Simulation summary

zinc-blende gallium phosphide (space group F-43m), hydrogen interstitial (H_i), total spin moment of 1 μB in the 0 charge state and 0 μB in the -1 charge state, with a metastable structure in the 0 charge state; r2SCAN (remark: one charge is never the lowest (negative U)); ΔQ (0/-1) 4.63 amu^½ Å; max. atomic displacement, 0/-1 0.49 Å
ordered Hf0.5Zr0.5O2 (space group Pc), lanthanum at the hafnium position complexed with scandium at the hafnium position (LaHf–ScHf), polar orthorhombic phase, Hf and Zr in alternate (001) planes, charge -1, spin 1/2, about C1 symmetry, nucleus: Sc with 7 O at 2.06 to 2.31 Å, part of the defect, 2.1 Å from the atom with the most spin; r2SCAN on HSE06 geometries (remark: not checked against measurements; this charge is never the stable one); eQV_zz/h at the ⁴⁵Sc nucleus 22.4 MHz